stannite copper cadmium tin sulfide; LDA; calculated largest spacing between adjacent energy levels near the Fermi level 0.394 eV; calculated HOMO-LUMO energy gap ΔEHL 0.022 eV [measured: band gap = 1.29 eV (stannite, direct)]